Simulation summary

* Mo3Pt2Cu3 (space group P-4m2, tetragonal): r²SCAN lattice parameter a 3.888 angstrom, cell length c 7.454 angstrom
* SnTaO3 (space group C2, monoclinic), In replacing Sn (In_Sn) (site 2 of 2), substituted fraction x = 1/6: r²SCAN+D3(BJ)-ATM (remark: doubtful: the moment doesn't fit the electron count, so bands are partly filled on this k-mesh) M_tot per cell 0.772 μ_B, largest on-site spin moment 0.039 μ_B
* Y3AlO6 (space group Cmc21), Cd substituting for Al, 1 in 4: HSE12 theoretical widest band gap in the vicinity of the Fermi level 3.183 eV, theoretical HOMO-LUMO gap 2.646 eV, M_tot per cell 1 μ_B, largest on-site spin moment 0.580 μ_B
* Bi3SbS6, (110)-oriented film, roughly 8 angstroms thick, using the ordered phase's crystallographic axes: HSEsol theoretical bandgap 1.23 eV
* V4Mo3 (space group R-3m, rhombohedral), neutral Mo vacancy (Vac_Mo) (next to 8 V), 28-site supercell: r²SCAN-L density of states within about 0.4 eV of the Fermi energy 1.006 states/eV per atom
* Ti2MnTe6, neutral Te vacancy (V_Te) (next to 1 Mn and 2 Ti) in a sheet, 27-site supercell: GGA-PBEsol density of states within about 0.4 eV of the Fermi energy 0.561 states/eV per atom, spin polarisation near the Fermi level -21.68 %, largest on-site spin moment 3.106 μ_B
* Y2Ga3Al3 (space group Pmmm, orthorhombic), neutral antisite Ga on the Y sublattice (Ga_Y), 32-atom cell, chemical potentials of the pure elements: PET-OMAD-S (machine-learned potential) defect formation energy 2.85 eV
* Sc2I3 (space group C2/m, monoclinic), neutral Sc vacancy (V_Sc) (4-fold site), 30-site supercell: HISS theoretical widest band gap in the vicinity of the Fermi level 0.668 eV, theoretical HOMO-LUMO gap 0.668 eV, M_tot per cell 3 μ_B, largest on-site spin moment 0.341 μ_B
* Ac2MnO2Se2 (space group P-1, triclinic), neutral Se vacancy (V_Se), 28-site supercell: HSE theoretical widest band gap in the vicinity of the Fermi level 1.523 eV, theoretical HOMO-LUMO gap 1.131 eV, M_tot per cell 0.000 μ_B, largest on-site spin moment 4.251 μ_B
* Sc4Pt2PdAg (space group R-3m, rhombohedral), neutral antisite Sc on the Ag sublattice (Sc_Ag), 32-site supercell: r²SCAN mean outward displacement of first-shell atoms from the defect site 0.082 angstrom, displacement d_max of the most displaced host atom 0.180 angstrom
* NbAu2 (space group I4/mmm, tetragonal), Zr replacing Nb (Zr_Nb), substituted fraction x = 1/9: vdW-DF2 density of states within about 0.4 eV of the Fermi energy 0.691 states/eV per atom
* Pd2NiSb6 (space group P-31m, trigonal): BEEF-vdW (remark: doubtful: it includes the strain energy of another functional's geometry) formation energy per atom -0.17 eV per atom
* Sn4SSe7 (space group Cm, monoclinic), 2D form, 2L: LDA (remark: doubtful) CBM effective mass 0.32 mₑ
* (110)-oriented BeZnS2 surface (space group I-42d, tetragonal), 3.6 Å thick film: LDA ionization energy 6.74 eV
* Cs3RhF6 (space group R-3, rhombohedral), neutral F vacancy (V_F), 30-site supercell: GGA-PBEsol M_tot per cell 1 μ_B, largest on-site spin moment 0.692 μ_B
* Y4CSeS2 (space group P2/m, monoclinic): HSE K_0 97 GPa
* ScZr2Au6 (space group C2/m), (100) surface, 6.5 Å film: r²SCAN+SOC density of states within about 0.2 eV of the Fermi energy 0.637 states/eV per atom
* (11-20)-oriented BeCd2ZnS4 surface (space group R3m, rhombohedral), 5.8 Å thick film: GGA-PBEsol theoretical bandgap 2.20 eV
* MgZnS2 (space group Pmc21), (010) surface, 20.3 Å film: GGA-PBEsol specific surface energy 0.58 J/m²
* antiperovskite Sc3InN: HISS density of states within about 0.4 eV of the Fermi energy 0.397 states/eV per atom
* ZrPdIn2 (space group Cmcm), (001) surface, 13.9 Å film: r²SCAN average nearest-neighbor distance 2.756 angstrom, distance between the top and bottom atomic planes of the slab 13.27 angstrom, shortest interatomic contact 2.670 angstrom
* chalcopyrite AgAlTe2, In replacing Ag (In_Ag), substituted fraction x = 1/8: r²SCAN lattice parameter a 6.489 angstrom, cell length c 12.01 angstrom, mean distance between the dopant and its 4 nearest neighbours 3.124 angstrom, volumetric strain based on volume per atom 2.869 %
* Cu4SiGeS6 (space group P1, triclinic): HSE cell volume per atom 18.1 Å³ per atom
* SrMg2Pt (space group R3m, rhombohedral): GGA-PBEsol density of states within about 0.4 eV of the Fermi energy 0.540 states/eV per atom